Simulation summary

| compound | symmetry | case | theory | result |
|---|---|---|---|---|
| Ba2ScNbO6 | P4/mmm | - | optB88-vdW | computed min. direct gap 0.681 eV |
| Sn3S2Se4 | P-3m1 | P-3m1 atomic arrangement with 17% mixed pairs | DFT-HSE06 | computed min. direct gap 1.538 eV |
| VPd3 | I4/mmm | on the lattice of MnPd3 | DFT-PBE | DOS within ~0.2 eV of E_F 1.048 states/eV per atom; spin polarization near E_F 68.59 %; maximum site-projected spin moment 1.110 μB |
| MnFeCo3Ni3 | P-4m2 | -3% biaxial strain in the (001) plane, other dimensions held | MEAM (force field) | E(ε) − E(0) 30.16 meV per atom; mean in-plane stress (negative in compression) -15.39 GPa |